Simulation summary

According to CCSD(T)//ωB97X-D3(BJ), the electron-induced heterolytic cleavage CoF$_2$(NH$_2$) → CoF(NH$_2$)⁺ + F⁻ in the gas phase (remark: not checked against measurements; a ground state's spin is unsure) has a thermochemical threshold E$_{th}$(0 K) of 9.52 eV. At the r2SCAN-D4//ωB97X-D3(BJ) level, the gas-phase DEA pathway from CF$_3$OCH$_3$ to the fragment anion CH$_3$⁻ and its neutral counterpart CF$_3$O (parent molecule: methyl trifluoromethyl ether) (remark: not checked against measurements) shows a thermochemical threshold E$_{th}$(0 K) of 3.89 eV. According to B2GP-PLYP-D3(BJ)//ωB97X-D3(BJ), the gas-phase dissociative ionization e⁻ + InMe2(vinyl) → InMe2⁺ + C2H3 + 2 e⁻ (remark: not checked against measurements) has a thermochemical threshold E$_{th}$(0 K) of 8.85 eV. At the r2SCAN-D4//ωB97X-D3(BJ) level, the gas-phase dissociative ionization e⁻ + Nb(NtBu)Cl → NbCl⁺ + NtBu + 2 e⁻ (remark: not checked against measurements) shows a thermochemical threshold E$_{th}$(0 K) of 12.60 eV. According to CCSD(T)//ωB97X-D3(BJ), the gas-phase dissociative ionization e⁻ + GaMe2 → GaMe⁺ + CH3 + 2 e⁻ (remark: not checked against measurements) has a thermochemical threshold E$_{th}$(0 K) of 9.24 eV. According to r2SCAN-D4//ωB97X-D3(BJ), the gas-phase ion-pair formation e⁻ + SeO2Br2 → SeO2Br⁺ (rearranged) + Br⁻ + e⁻ (remark: not checked against measurements) has a thermochemical threshold E$_{th}$(0 K) of 7.40 eV. At the r2SCAN-D4//ωB97X-D3(BJ) level, the reaction CaBr$_2$(g) + e⁻ → CaBr(g) + Br⁻(g) (remark: not checked against measurements) shows a thermochemical threshold E$_{th}$(0 K) of 1.10 eV. According to r2SCAN-D4//ωB97X-D3(BJ), the gas-phase dissociative electron attachment e⁻ + NEt2 → NEt⁻ + C2H5 (parent molecule: diethylaminyl radical) (remark: not checked against measurements) has a thermochemical threshold E$_{th}$(0 K) of 2.63 eV. At the ωB97M-V//ωB97X-D3(BJ) level, the gas-phase dissociative electron attachment e⁻ + Mg(allyl)2 → Mg(allyl)⁻ + allyl (remark: not checked against measurements) shows a thermochemical threshold E$_{th}$(0 K) of 1.19 eV. According to B2GP-PLYP-D3(BJ)//ωB97X-D3(BJ), the gas-phase ion-pair formation e⁻ + RuCpMe(CO) → RuCp(CO)⁺ + CH3⁻ + e⁻ (remark: not checked against measurements) has a thermochemical threshold E$_{th}$(0 K) of 9.01 eV. At the PBE0-D3(BJ)//ωB97X-D3(BJ) level, the appearance of F⁺ from gaseous WF$_5$(NCO) under electron impact (co-products: WF$_4$(NCO) + 2 e⁻) (remark: not checked against measurements) shows a thermochemical threshold E$_{th}$(0 K) of 22.20 eV. At the CCSD(T)//ωB97X-D3(BJ) level, the appearance of O⁺ from gaseous SeO$_2$Br$_2$ under electron impact (co-products: SeOBr$_2$ + 2 e⁻) (remark: not checked against measurements) shows a thermochemical threshold E$_{th}$(0 K) of 15.83 eV. According to ωB97M-V//ωB97X-D3(BJ), the gas-phase dissociative electron attachment e⁻ + TiCl2(OtBu) → TiCl2 + OtBu⁻ (remark: not checked against measurements) has a thermochemical threshold E$_{th}$(0 K) of 2.81 eV. According to B2GP-PLYP-D3(BJ)//ωB97X-D3(BJ), the gas-phase dissociative ionization e⁻ + Au(PMe3) → Au + PMe3⁺ + 2 e⁻ (remark: not checked against measurements) has a thermochemical threshold E$_{th}$(0 K) of 9.16 eV. At the B2GP-PLYP-D3(BJ)//ωB97X-D3(BJ) level, the gas-phase dissociative electron attachment e⁻ + Mo(NMe2)4 → Mo(NMe2)3⁻ + NMe2 (remark: not checked against measurements; spin-contaminated; an electronic state is unsure) shows a thermochemical threshold E$_{th}$(0 K) of 3.23 eV. According to PBE0-D3(BJ)//ωB97X-D3(BJ), the gas-phase dissociative electron attachment e⁻ + CH2FCH2F → CH2F⁻ + CH2F (parent molecule: 1,2-difluoroethane) (remark: not checked against measurements) has a thermochemical threshold E$_{th}$(0 K) of 3.77 eV.